Computed values

Ti4CuSe8 (space group I-4m2) was studied in PBEsol, where its density of states within about 0.4 eV of the Fermi energy equals 0.541 states/eV per atom. Within HSE06, arsenic incorporated on the sulfur sublattice in RaS2 (space group C2/c) (substitution level 1/16) is found to have a theoretical largest spacing between adjacent energy levels near the Fermi level of 1.055 eV, a theoretical E_LUMO − E_HOMO of 1.055 eV, a total magnetization of the cell of 1 Bohr magnetons and a largest local magnetic moment (spin contribution) of 0.288 Bohr magnetons. Within optB88-vdW, PtNi3Si5 (space group P3m1) is found to have a density of states within about 0.4 eV of the Fermi energy of 0.297 states/eV per atom. A neutral vanadium monovacancy (8-fold site) in V5P3N (space group P63/mcm) (36-atom supercell, elemental reference states) was studied in r²SCAN+rVV10, where its formation energy E_f equals 0.6 eV. Within r²SCAN+D3(BJ), a sheet of WReS4 (space group Cm) (1 ML) is found to have a work function Φ of 4.4 eV. The neutral nitrogen interstitial in CaCo2SiGe (space group I4mm) (supercell size: 25 atoms) was studied in r²SCAN+SOC, where its density of states within about 0.4 eV of the Fermi energy equals 0.464 states/eV per atom. Within r²SCAN, a neutral cesium interstitial in CsTiTe2 (space group C2/c) (32-atom supercell, elemental reference states) is found to have a formation energy E_f of 0.1 eV. Within MS1, Ge8S3Se3Te2 (space group Cm) (remark: doubtful: it includes the strain energy of another functional's geometry) is found to have a ΔH_f of -0.1 eV atom⁻¹. A (11-20) film of KCuCl2 (roughly 10 angstroms thick, using the ordered phase's crystallographic axes) was studied in LDA, where its electron affinity χ equals 2.6 eV. Within HSE06, the (110) surface of CoPt2Pd2 (space group I4/mmm) (slab thickness = 7.6 Å) is found to have a work function Φ of 5.1 eV. A neutral zinc monovacancy (site 2 of 2) in MgSnZn2O4 (space group Cm) (supercell size: 32 atoms) was studied in HISS, where its theoretical largest spacing between adjacent energy levels near the Fermi level equals 3.152 eV and its theoretical E_LUMO − E_HOMO equals 3.152 eV. Within r²SCAN, a neutral magnesium monovacancy (site 3 of 5) in Mg15Si (space group P-6m2) (48-atom supercell, Si-rich conditions) is found to have a formation energy E_f of 0.8 eV.